SOGGA11 gives substitutional P on the S site (5-fold site) in MnSbS2Cl in Pnma, #62 (on 1 of 16 sublattice sites) (remark: not the ground state) a net spin moment of the cell of 39 μB and a largest spin moment on one atom of 4.405 μB.
DFT-PBEsol gives substitutional Ni on the Cu site in chalcopyrite CuAlTe2 (on 1 of 8 sublattice sites) (remark: doubtful: the moment doesn't fit the electron count, so bands are partly filled on this k-mesh) a net spin moment of the cell of 0.822 μB and a largest spin moment on one atom of 0.482 μB.
r2SCAN+rVV10 gives substitutional Sn on the P site in BaFe2P2O8 in R-3, #148 (12.5% Sn doping) a net spin moment of the cell of 33 μB and a largest spin moment on one atom of 3.648 μB.
DFT-PBEsol gives substitutional Zn on the Al site in YAlGeO5 in Pbam, #55 (on 1 of 4 sublattice sites) a net spin moment of the cell of 1 μB and a largest spin moment on one atom of 0.219 μB.
DFT-r2SCAN gives a neutral vacancy on the Al sublattice in NaTl2AlF6 in Fm-3m, #225 (40-site supercell) a net spin moment of the cell of 1 μB.
r2SCANh gives substitutional Sb on the Te site (10-fold site) in Tl4PbTe3 in I4/mcm, #140 (16.7% Sb doping) (remark: doubtful) a net spin moment of the cell of 0.500 μB and a largest spin moment on one atom of 0.211 μB.
DFT-r2SCAN gives substitutional Rh on the Si site in eulytine (Bi4Si3O12) (on 1 of 6 sublattice sites) a net spin moment of the cell of 1 μB and a largest spin moment on one atom of 0.579 μB.
DFT-PBEsol gives substitutional As on the Te site (site 3 of 4) in MgZn6S3Te4 in Cm, #8 (on 1 of 12 sublattice sites) (remark: doubtful) a net spin moment of the cell of 0.127 μB and a largest spin moment on one atom of 0.021 μB.
DFT-PBEsol gives substitutional S on the O site (site 2 of 2) in CrO2 in Pnma, #62 (12.5% S doping) (remark: doubtful: the k-mesh, or the interpolation on it, may be too coarse) a net spin moment of the cell of 8.166 μB.
DFT-r2SCAN predicts that Ag substituting for W in triclinic CuWO4 in P-1 (1 in 4) (remark: not the ground state; doubtful: two programs disagree under PBEsol) has a net spin moment of the cell of 3.008 μB.
DFT-PBEsol predicts that substitutional Ce on the Sr site (4-fold site) in SrHfO3 in Cmcm, #63 (on 1 of 8 sublattice sites) (remark: doubtful) has a net spin moment of the cell of 1.304 μB and a largest spin moment on one atom of 1.109 μB.
r2SCAN+rVV10 gives substitutional Ti on the Cd site in wurtzite-stannite Cu2CdSiS4 (on 1 of 4 sublattice sites) a net spin moment of the cell of 2 μB and a largest spin moment on one atom of 1.525 μB.
DFT-r2SCAN gives substitutional P on the O site (3-fold site) in La2PbSnO6 in R3, #146 (on 1 of 24 sublattice sites) a net spin moment of the cell of 1 μB and a largest spin moment on one atom of 0.359 μB.
MS2 predicts that substitutional P on the O site (5-fold site) in orthorhombic perovskite LaScO3 (8.33% P doping) has a net spin moment of the cell of 1 μB and a largest spin moment on one atom of 0.314 μB.
OFR2 predicts that a neutral vacancy on the N sublattice (next to 3 Al and 1 Ga) in YGaAl6N8 in P-42m, #111 (32-site supercell) (remark: doubtful: the moment doesn't fit the electron count, so bands are partly filled on this k-mesh) has a net spin moment of the cell of 0.787 μB and a largest spin moment on one atom of 0.074 μB.
DFT-PBEsol gives substitutional H on the O site (site 3 of 3) in thortveitite-type Sc2Si2O7 (on 1 of 21 sublattice sites) (remark: doubtful: the moment doesn't fit the electron count, so bands are partly filled on this k-mesh) a net spin moment of the cell of 0.860 μB and a largest spin moment on one atom of 0.194 μB.
HLE16 gives a neutral interstitial Li atom in RbMgBO3 in P213, #198 (24-site supercell) a net spin moment of the cell of 1 μB and a largest spin moment on one atom of 0.146 μB.
DFT-PBEsol predicts that substitutional Nb on the Sc site (13-fold site) in Sc3CoAu2 in P4/mmm, #123 (on 1 of 12 sublattice sites) (remark: doubtful: two programs disagree under PBEsol) has a net spin moment of the cell of 0.364 μB.
DFT-PBEsol predicts that a neutral interstitial Cu atom in RbSbO2 in C2/c, #15 (32-site supercell) has a net spin moment of the cell of 1 μB and a largest spin moment on one atom of 0.050 μB.
DFT-r2SCAN predicts that substitutional Ba on the La site in LaScB2O6 in R-3, #148 (on 1 of 4 sublattice sites) has a net spin moment of the cell of 1 μB and a largest spin moment on one atom of 0.067 μB.
DFT-PBEsol gives substitutional Cu on the Zn site in Mg2ZnS2Se in Cmc21, #36 (on 1 of 8 sublattice sites) a net spin moment of the cell of 1 μB and a largest spin moment on one atom of 0.338 μB.
DFT-PBEsol gives substitutional Mo on the vanadium site in KVCl6 in F-43m, #216 (on 1 of 4 sublattice sites) a net spin moment of the cell of 1 μB and a largest spin moment on one atom of 0.374 μB.
SOGGA gives substitutional I on the S site (site 2 of 3) in Re2S3Te in P-1, #2 (on 1 of 18 sublattice sites) a net spin moment of the cell of 0.998 μB and a largest spin moment on one atom of 0.451 μB.
r2SCAN+D4 predicts that a neutral vacancy on the In sublattice (site 3 of 5) in In5GaAl2As8 in Pm, #6 (32-site supercell) (remark: doubtful: the moment doesn't fit the electron count, so bands are partly filled on this k-mesh) has a net spin moment of the cell of 1.889 μB and a largest spin moment on one atom of 0.377 μB.